DFT results

crystal, case, theory, remark, result
"rearranged form of amorphous Al2O3 with F, after replacing 2.7 O per nm² by 2 F each", "reaction O(surface) + 2 HF(g) → 2 F(surface) + H2O(g), 1.11 nm² cell", RPBE//r²SCAN+rVV10, not checked against measurements; one patch of a glass that a learned potential made, mean reaction energy (from zero up to this coverage) -1.18 eV; mean reaction energy (from 1.8 per nm² up to this coverage) -1.31 eV
"AlN(10-10), bare before modification, with each of 4.3 N per nm² replaced by 3 F", "reaction N(surface) + 3/2 F2(g) → 3 F(surface) + 1/2 N2(g), periodic surface cell, 0.93 nm² in area", HSE06//r²SCAN+rVV10, "not checked against measurements; a rebuilt layer, which a real surface needn't reach", mean reaction energy (from zero up to this coverage) -12.87 eV
initially clean α-MoO3(010) surface after adsorption of 10.8 HF molecules per nm², "reaction HF(g) → HF(surface, split or whole), periodic surface cell, 1.29 nm² in area", r²SCAN+rVV10, "not checked against measurements; a rebuilt layer, which a real surface needn't reach; the slab may be too thin", mean reaction energy (from zero up to this coverage) -0.54 eV; mean reaction energy (from 7.0 per nm² up to this coverage) -0.47 eV
Si(110) terminated with 1 ML H (one per top Si atom) and loaded with 3.2 HF/nm², "reaction HF(g) → HF(surface, split or whole), periodic surface cell, 1.25 nm² in area", r²SCAN+rVV10, "this method missed its lab check on metals; a rebuilt layer, which a real surface needn't reach", mean reaction energy (from zero up to this coverage) -1.07 eV; mean reaction energy (from 2.4 per nm² up to this coverage) -1.15 eV
H/Si0.5Ge0.5(100)-(2×1) (one H per dimer atom) + 0.8 O(ads) per nm², "reaction O(g) → O(surface), periodic surface cell, 1.23 nm² in area", HSE06//r²SCAN+rVV10, "r2SCAN+rVV10 missed its lab check on metals; a rebuilt layer, which a real surface needn't reach; one random arrangement of the alloy", mean reaction energy (from zero up to this coverage) -6.12 eV
"HBr-treated amorphous HfO2 (bare before treatment, 10.0 HBr/nm² adsorbed)", "reaction HBr(g) → HBr(surface, split or whole), periodic surface cell, 1.20 nm² in area", HSE06//r²SCAN+rVV10, "not checked against measurements; a rebuilt layer, which a real surface needn't reach; one patch of a glass that a learned potential made", mean reaction energy (from zero up to this coverage) -0.90 eV; mean reaction energy (from 7.5 per nm² up to this coverage) -0.35 eV
Cu(110) + 2.8 Cl/nm² (adsorbed on the bare surface), "reaction 1/2 Cl2(g) → Cl(surface), periodic surface cell, 0.72 nm² in area", r²SCAN+rVV10, this method missed its lab check, mean reaction energy (from zero up to this coverage) -2.56 eV; mean reaction energy (from 1.4 per nm² up to this coverage) -2.58 eV
"β-phase Si3N4(0001) with 6.0 nm⁻² NH2 and 6.0 nm⁻² NH, with 0.7 nm⁻² NH2 exchanged for Cl", "reaction NH2(surface) + 1/2 Cl2(g) → Cl(surface) + 1/2 N2(g) + H2(g), periodic surface cell, 1.50 nm² in area", HSE06//r²SCAN+rVV10, not checked against measurements, mean reaction energy (from zero up to this coverage) -0.30 eV
Al(110) + 4.4 Cl/nm² (adsorbed on the bare surface), "reaction HCl(g) → Cl(surface) + 1/2 H2(g), periodic surface cell, 0.90 nm² in area", rev-vdW-DF2//r²SCAN+rVV10, r2SCAN+rVV10 missed its lab check, mean reaction energy (from zero up to this coverage) -1.45 eV
"Ge(100)-p(2×2) + 6.3 HBr/nm², adsorbed on the bare buckled-dimer surface", "reaction HBr(g) → HBr(surface, split or whole), periodic surface cell, 1.28 nm² in area", HSE06//r²SCAN+rVV10, "r2SCAN+rVV10 missed its lab check on metals; a rebuilt layer, which a real surface needn't reach", mean reaction energy (from zero up to this coverage) -1.13 eV; mean reaction energy (from 4.7 per nm² up to this coverage) -0.32 eV
"initially bare TiN(100), after adsorbing 1.4 F per nm²", "reaction F(g) → F(surface), 0.71 nm² cell", r²SCAN+rVV10, not checked against measurements, mean reaction energy (from zero up to this coverage) -5.53 eV
"initially bare CoSi2(111), ending in a Si-Co-Si trilayer, after adsorbing 12.8 H per nm²", "reaction 1/2 H2(g) → H(surface), periodic surface cell, 1.10 nm² in area", r²SCAN+rVV10, not checked against measurements, mean reaction energy (from zero up to this coverage) -0.44 eV; mean reaction energy (from 8.2 per nm² up to this coverage) -0.22 eV
surface obtained by adsorbing 1.7 HCl per nm² on the bare (111) face of bixbyite-structured In2O3, "reaction HCl(g) → HCl(surface, split or whole), periodic surface cell, 1.78 nm² in area", HSE06//r²SCAN+rVV10, not checked against measurements, mean reaction energy (from zero up to this coverage) -2.33 eV; mean reaction energy (from 0.6 per nm² up to this coverage) -2.26 eV
"hydroxylated wurtzite ZnO(0001), with 5.6 bridging OH per nm², after replacing 0.9 OH per nm² by Cl", "reaction OH(surface) + HCl(g) → Cl(surface) + H2O(g), 1.08 nm² cell", HSE06//r²SCAN+rVV10, "not checked against measurements; a rebuilt layer, which a real surface needn't reach; the polar slab has an unscreened field", mean reaction energy (from zero up to this coverage) -1.23 eV
"rearranged form of fluorinated rutile TiO2(110), with terminal F and bridging F, after replacing 5.2 O per nm² by 2 F each", "reaction O(surface) + 2 HF(g) → 2 F(surface) + H2O(g), 1.15 nm² cell", RPBE//r²SCAN+rVV10, "not checked against measurements; a rebuilt layer, which a real surface needn't reach; sensitive to the slab's thickness", mean reaction energy (from zero up to this coverage) -0.83 eV; mean reaction energy (from 3.5 per nm² up to this coverage) -1.14 eV